First-principles data

reaction TaCp(CO)2* → Ta(CO)2* + (Cp)* on Al-terminated Al3Ta(110) by RPBE//rev-vdW-DF2 (remark: this method puts whole depositions too far uphill) -> reaction energy relative to isolated adsorbed species, without coadsorbate interactions 0.92 eV
Co(0001) (clean surface), reaction [C5H7O2]* + MoCl5 → Cl* + [C5H7O2]MoCl4* at a full inhibitor layer of acetylacetone (enol) (bound by Hacac → C5H7O2* + ½ H2; 2.7 per nm²), 1.47 nm² cell, gas at 10 Pa by transition-state theory on rev-vdW-DF2//r²SCAN+rVV10 (remark: not checked against measurements; each molecule is taken to wait as the bound ion; from a constrained structure, not a true saddle; the adsorbed precursor is ionized, so this holds only at about one per cell; the rate leaves out the wait in a deeper state, so may be far too fast; the top may be a constrained point on the way into the layer; with estimated vibrations) -> log10 of the rate constant from the adsorbed state in s⁻¹ at 400 °C 0.5
otherwise Cl-terminated Si(001)-(2×1), reaction SiHCl3(g) → SiCl3* + H* (dissociative adsorption) at the two atoms of one dimer (bare Si and bare Si), 2.36 nm² cell by HSE06-D3(BJ)//r²SCAN+rVV10 with a ωB97M-V cluster correction (remark: r2SCAN+rVV10 missed its lab check on barriers) -> reaction barrier with respect to the adsorbed initial state 0.91 eV, ΔETS (vs. separated reactants) 0.16 eV, Ea,rev 2.43 eV, overall energy barrier (largest rise from any state to a subsequent one) 0.91 eV
amorphous SiO2 with 2.1 OSiMe3 and 2.1 OH per nm², surface Si atom (bonded to O and 2 C, and to F of the adsorbate; 1.3 Å below the adsorbate-free surface's top heavy atom) beside reacted MoF6 (split into CH3F5Mo (with CH3 from the slab, with no bond to the surface) and F (on Si)), coverage 0.69 per nm² by HSE06 ΔSCF on r²SCAN+rVV10 geometries (remark: its lab check passed, but had no case like this; one small patch, and a learned potential made the glass; the surface is metastable, as it has a lower form; other products may be lower) -> Si 2p3/2 core-level binding energy (CLBE, from the surface's pre-adsorption vacuum level, aligned to one measured peak) 107.13 eV, Si 2p3/2 binding energy shift relative to the substrate peak -1.29 eV
shorted SrMoO3(001)/KNbO3(001)/SrMoO3(001) MFM stack (tetragonal P4mm ferroelectric, SrO electrode termination), 17 cation planes thick, ending in NbO2, cubic perovskite SrMoO3 strained to fit the film, abrupt single-domain model by RPBE on r²SCAN+rVV10 geometries (remark: not checked against measurements; sensitive to the k-mesh; carriers spilled into the film in r2SCAN+rVV10, so barriers and fields reflect a pinned band edge, not the interface; rough, as the potential in the film isn't linear) -> electric field across the film thickness (negative when opposing the polarisation) 0.0 MV/cm
Y-doped wurtzite GaN with Y on 25% of cation sites, stress-free, one quasi-random Ga36Y12N48 cell by DFT (r2SCAN) (remark: not checked against measurements) -> longitudinal bulk acoustic wave velocity along the c axis, open circuit 6.82 km s⁻¹
polar orthorhombic (Pca21) Hf0.5Zr0.5O2 with Al on 6.25% of the cation sites and compensating vacancies on 1.56% of the O sites, (111) film at -1% biaxial strain, one quasi-random Hf15Zr15Al2O63 cell by r²SCAN+rVV10 -> effective coordination number of O 3.3, mean bond length at O sites 2.107 Å
a-InGaZnO4 (cooling rate 270 K/ps), In atom (bonded to 5 O at 2.04 to 2.27 Å), defect-free, quenched sample 3 by HSE06 on r²SCAN geometries (remark: such values missed their lab check, which had only other elements; a learned potential made the glass; the sign means little, as η is near 1) -> ¹¹⁵In quadrupolar coupling constant C_Q 260 MHz
Ag [Fm-3m] by DFT (PBEsol) (remark: not checked against measurements) -> total Fermi surface area, summed over both spins 36.6 Å⁻², mean Fermi velocity vF 14.4 ×10⁵ m/s, electronic density of states at the Fermi energy, N(EF) 0.263 states/(eV atom)
reaction [Ge(HO2)(OH)5]²⁻ + H2O2 ⇌ [Ge(HO2)2(OH)4]²⁻ + H2O in aqueous solution, ligand, in any protonation state: peroxide by ωB97M-V/SMD//B3LYP-D4 with no outer waters (remark: not checked against measurements, and ωB97M-V/SMD's mean absolute error on binding constants is 8.1 log units) -> common logarithm of the reaction equilibrium constant at 25 °C 3.2, ΔrG° at 25 °C -18.2 kJ mol⁻¹
beta-silicon carbide, Al on the C site, charge +1, 2 unpaired electrons, no free-carrier scattering, 1e20 defects/cm³ by PBEsol (partly with r²SCAN force constants) + T-matrix and Boltzmann transport (remark: the same calculation in r2SCAN missed its lab check on dopants that give free carriers; the defect's scattering is probably a little low; leaves out scattering by the defect's spin or reorientation; may not be converged in the phonon mesh; rough, as its electronic state depends on the k-points; sensitive to a small gap between the defect's levels) -> κL reduction at room temperature 65 %, additional thermal resistivity at room temperature 3.9 m K/kW
monoclinic hafnium oxide, Zr–vacancy complex (Zr_Hf–V_O), charge 0, on the O site with 4 Hf at 2.14 to 2.25 Å by DFT (r2SCAN) (remark: such values missed their lab check) -> O 1s EB(defective) − EB(pristine) in the initial-state picture for an atom 2.1 Å from the defect centre 0.08 eV, initial-state O 1s ΔBE referenced to the defect-free host (1 atom, distance to defect center 2.2 Å, algebraic minimum over 2 nonequivalent sites at that distance) 0.03 eV, O 1s BE(defective) − BE(pristine), initial state only, single atom, higher-valued of 2 kinds of site at 2.2 Å from the defect centre 0.14 eV, O 1s EB(defective) − EB(pristine) in the initial-state picture for an atom 2.5 Å from the defect centre 0.01 eV, O 1s EB(defective) − EB(pristine) in the initial-state picture for an atom 2.8 Å from the defect centre -0.03 eV, O 1s EB(defective) − EB(pristine) in the initial-state picture for an atom 3.0 Å from the defect centre -0.05 eV